First-principles data

When Ca2CdSb2 [Pnma] (temperature: 900, bands: hse06, doping: 19) is calculated with Boltzmann transport in two models of scattering (r2SCAN's bands fitted to HSE06's, with spin-orbit coupling), the two-signed Seebeck coefficient at 900 K is 133 μV/K.
We ran Boltzmann transport in two models of scattering (r2SCAN's bands fitted to HSE06's, with spin-orbit coupling) on Ga4SnSb2Te [I-42m] (temperature: 900, bands: hse06, doping: 20) and found that its two-signed Seebeck coefficient at 900 K is -256 μV/K.